DFT results

| crystal | symmetry | case | method | remark | net magnetic moment μ [μB/atom] |
|---|---|---|---|---|---|
| HfVS4 | P2/m, No. 10 | ultrathin sheet, 1-layer-thick film | r²SCAN+rVV10 | - | 0.17 |
| FeMnB2 | - | thin film exposing the (100) face, approximately 7 Å thick, indexed in the ordered unit cell, with Os on the outermost Fe sites | DFT (PBE) | - | 0.78 |
| Heusler Co2FeSi(110) surface | - | 5.9-Å-thick slab | DFT (PBE) | - | 1.19 |
| NiFe7B4 | Amm2, No. 38 | - | r2SCAN meta-GGA | - | 1.35 |
| vanadium(IV) oxide (VO2) | - | thin film exposing the (100) face, roughly 11 Å in thickness, outermost O sites occupied by S | DFT (PBE) | doubtful: the cells may be in different spin or electronic states, so their differences needn't come from the stated change | 0.31 |
| L10 NiFe(110) surface | P4/mmm, No. 123 | 7.0-Å-thick slab | DFT (PBE) | - | 1.73 |
| Ta2VS6 | - | sheet | DFT (PBE) | - | 0.16 |
| NiCoFe(001) surface | P2/m, No. 10 | 12.2-Å-thick slab | DFT (PBE) | - | 1.69 |
| L10 NiPt | P4/mmm | (110) surface, 17.1 Å film | rev-vdW-DF2 | - | 0.48 |
| NiCo(11-20) surface | R-3m, No. 166 | 4.9-Å-thick slab | DFT-LDA | - | 1.21 |
| ScFeCl6 | R3 | sheet, 2 layers | rev-vdW-DF2 | - | 0.62 |
| ThCr2Si2-type Co2LaP2(101) surface | I4/mmm, No. 139 | 7.1-Å-thick slab | DFT (PBE) | - | 0.00 |
| CoMnB2(100) surface | Pmn21, No. 31 | 7.6-Å-thick slab | DFT (PBE) | - | 0.52 |
| CrCsS2(11-20) surface | R-3m, No. 166 | 7.3-Å-thick slab | DFT (PBEsol) | - | 0.75 |
| CaMn2PAs | P3m1 | (11-20) surface, 7.5 Å film | DFT-LDA | - | 0.81 |
| manganese monosulfide (MnS) | - | thin film exposing the (001) face, roughly 12 Å in thickness, outermost Mn sites occupied by Cd | DFT (PBEsol) | - | 1.24 |